DFT results

DFT-r2SCAN predicts that the (1 1 1) surface of Sc5Co2Ir (I4/mcm) has a specific surface energy of 1.42 J m⁻².
DFT-r2SCAN gives the (2 1 1) surface of W5Mo4 (I4/mmm) a specific surface energy of 3.56 J m⁻².
DFT-HSE06 gives CdGaAsS (R3m) a computed direct band gap of 1.46 eV and a computed band-gap energy (incl. SOC) of 1.36 eV.
r²SCAN+rVV10 predicts that Sc2GeSe (R-3m) has a computed band gap of 0.00 eV.